compound, case, method, remark, result
Cl at the (10-12)[1-210] symmetric tilt grain boundary in hcp Ru, "substituting on the most open Ru site, one solute atom per 0.69 nm²", r2SCAN, this method missed its lab check, "solute segregation energy, referenced to a substitutional site in bulk Ru (negative values favour segregation) -0.72 eV"
Cl at the Ru(0001)/Si-terminated 3C-SiC(111) coincidence interface, "one impurity atom per 0.76 nm², near-coincidence match of 4:3 surface cells, in-plane rotation 30°, misfit accommodated by straining SiC 1.4% and 1.4%", r2SCAN, "not checked against measurements; an idealized interface, with no sites tried inside the SiC", solute segregation energy to the lowest-energy site from a substitutional site in bulk Ru (negative if bound) -2.01 eV